Calculated properties

HSEsol run on ordered In0.2Ga0.6Al0.2As [Imm2, #44], Imm2 configuration, 40% heteroatomic pairs finished: calculated band gap Eg = 1.19 eV
r²SCAN+D3(BJ) run on YLuSe2F2 [R-3m, #166], biaxially strained by +0.8% in the (0001) plane finished: calculated band gap Eg = 2.24 eV
PBEsol run on FeMo2 [P-3m1], P-3m1 order with 67% unlike pairs finished: calculated band gap Eg = 0.00 eV
AM05 run on Mg14SnSb [Amm2, #38] finished: calculated band gap Eg = 0.00 eV